rVV10 gives a 2D sheet of RhClI₂ (C2/m) (2-layer) an electron effective mass of 1.53 m_0.